{"formula": "GaSn4Bi", "sg": "P-3m1", "xc": "DFT (r2SCAN)", "average volume per atom [A^3/atom]": 34.5}
{"formula": "CaBiNiSbO6", "sg": "Pc", "xc": "hybrid DFT (HSE06)", "average volume per atom [A^3/atom]": 12.1}